Computed values

Q: What does HSE06+D3(BJ) give for TlIn3H4Se4 in P1, no. 1 (remark: doubtful: the result may have an error that comes from the set-up or the analysis)?
A: The lowest zone-center optical phonon frequency (negative if imaginary) is -89.73 cm⁻¹.

Task: estimate the PET-OMat-S (machine-learned potential) result for NbRhNi4 in F-43m, no. 216.
Answer: formation energy per atom -0.25 eV per atom